First-principles data

* ordered Sn0.375Ge0.4375Si0.1875 (#6), neutral Sn-site vacancy (site 2 of 6), relative to the pure elements, supercell of 32 atoms: MS0 (remark: doubtful: it includes the strain energy of another functional's geometry) formation energy E_f 1.9 eV
* Ag2Zn7 (#162), neutral Ag-site vacancy, supercell of 27 atoms, under zinc-rich conditions: PBEsol formation energy E_f 0.6 eV
* HfPtPd2 (#123), neutral Hf-site vacancy, relative to the pure elements, supercell of 32 atoms: PET-OMat-S (machine-learned potential) formation energy E_f 3.7 eV
* YPd4Zn8 (#12), neutral Pd-site vacancy (site 2 of 2), relative to the pure elements, supercell of 26 atoms: HSE06 (remark: doubtful: it includes the strain energy of another functional's geometry) formation energy E_f 2.2 eV
* tetragonal Rb2TeI6, neutral I-site vacancy (3-fold site), relative to the pure elements, supercell of 36 atoms: HSE06 formation energy E_f 0.9 eV
* Sn7Ge4Si (#156), neutral Si-on-Ge antisite defect (site 1 of 4), relative to the pure elements, supercell of 36 atoms: r²SCAN+SOC (remark: doubtful: it includes the strain energy of another functional's geometry) formation energy E_f 0.3 eV
* Ca3Ir4Ge4 (#217), neutral B interstitial, relative to the pure elements, supercell of 33 atoms: PBEsol formation energy E_f 0.8 eV
* Ca2Pt4Al3Si (#115), neutral Ca-site vacancy, relative to the pure elements, supercell of 30 atoms: r²SCAN formation energy E_f 3.3 eV
* Al3PAs2 (#6), neutral As-site vacancy (site 3 of 4), relative to the pure elements, supercell of 48 atoms: HSE06 formation energy E_f 4.6 eV
* Ga4Al2P3Sb3 (#6), neutral Sb-site vacancy (next to 1 Al and 3 Ga), relative to the pure elements, supercell of 24 atoms: LDA (remark: doubtful: it includes the strain energy of another functional's geometry) formation energy E_f 2.8 eV
* BaPd2Au4 (I4/mmm), neutral Ba vacancy, 28-atom cell, from the pure elements: r²SCAN (remark: doubtful: two programs disagree under PBEsol) formation energy E_f 3.9 eV
* HfTi2SiO8 (Imm2), neutral Ti vacancy (site 2 of 2), 48-atom cell, from the pure elements: LDA (remark: doubtful: it includes the strain energy of another functional's geometry) formation energy E_f 14.6 eV
* Ru2NiCu (P4/mmm), neutral Cu-on-Ru antisite, 36-atom cell, from the pure elements: r²SCAN formation energy E_f -0.5 eV
* Cd5Zn3SSe7 (R3m), neutral Zn vacancy (site 3 of 3), 48-atom cell, from the pure elements: HSE06 (remark: doubtful: it includes the strain energy of another functional's geometry) formation energy E_f 4.6 eV
* Ca2MnPd9 (#123), neutral Pd-on-Ca antisite defect, relative to the pure elements, supercell of 24 atoms: PBEsol formation energy E_f 1.8 eV
* RuRhTe4 (#14), neutral Rh-on-Ru antisite defect, relative to the pure elements, supercell of 24 atoms: PET-OMat-S (machine-learned potential) formation energy E_f -0.2 eV
* Nb4C2SiSn (#187), neutral Si-on-C antisite defect, relative to the pure elements, supercell of 32 atoms: r²SCAN+SOC formation energy E_f 2.5 eV
* NbCo4Ag (#216), neutral H interstitial, relative to the pure elements, supercell of 24 atoms: SevenNet-l3i5 (machine-learned potential) formation energy E_f 0.0 eV
* Mg3Ag3Sn (#176), neutral Sn-site vacancy, relative to the pure elements, supercell of 28 atoms: PBEsol formation energy E_f 1.2 eV
* Ni3GeSe4 (#121), neutral Ni-site vacancy (site 2 of 2), relative to the pure elements, supercell of 32 atoms: MACE-MPA-0 (machine-learned potential) formation energy E_f 0.1 eV
* PtAu (#129), neutral Au-site vacancy, supercell of 36 atoms, under gold-rich conditions: SevenNet-l3i5 (machine-learned potential) formation energy E_f 0.6 eV
* LaTl2BiSe4 (P2/m), neutral Se-on-Bi antisite, 32-atom cell, from the pure elements: HSE06 (remark: doubtful: it includes the strain energy of another functional's geometry) formation energy E_f 3.0 eV
* RbNiC2N2Cl (#139), neutral Cl-on-N antisite defect, relative to the pure elements, supercell of 28 atoms: SevenNet-l3i5 (machine-learned potential) formation energy E_f 3.5 eV
* Zr4SnC2Se (P-6m2), neutral Zr vacancy (site 2 of 2), 32-atom cell, from the pure elements: r²SCAN (remark: doubtful) formation energy E_f 4.4 eV
* ordered PbSe0.5Te0.5 (#12), neutral Se-site vacancy (site 1 of 2), relative to the pure elements, supercell of 36 atoms: r²SCAN formation energy E_f 2.6 eV
* MgCd2ZnO4 (#10), neutral Cd-on-Mg antisite defect, relative to the pure elements, supercell of 32 atoms: LDA (remark: doubtful: it includes the strain energy of another functional's geometry) formation energy E_f 3.5 eV
* Sc4FeRh3 (#139), neutral Fe-site vacancy, relative to the pure elements, supercell of 32 atoms: PET-OMat-S (machine-learned potential) formation energy E_f 0.2 eV
* LiScTi2O6 (Pmc21), neutral Ti-on-Sc antisite, 40-atom cell, from the pure elements: MACE-MPA-0 (machine-learned potential) formation energy E_f 1.7 eV
* Sr2FeAs2O6 (C2/m), neutral O interstitial, 33-atom cell, from the pure elements: GAM (remark: doubtful: it includes the strain energy of another functional's geometry) formation energy E_f -1.2 eV
* SrRhAuGa2 (#129), neutral Rh-on-Au antisite defect, relative to the pure elements, supercell of 30 atoms: r²SCAN formation energy E_f -0.1 eV
* Y2Pt3AuGa4 (P-4m2), neutral Pt vacancy (5-fold site), 30-atom cell, from the pure elements: SevenNet-l3i5 (machine-learned potential) formation energy E_f 2.0 eV
* TiW2MoAl12 (Pmm2), neutral W vacancy (site 2 of 2), 32-atom cell, from the pure elements: r²SCAN+SOC (remark: doubtful: it includes the strain energy of another functional's geometry) formation energy E_f 0.7 eV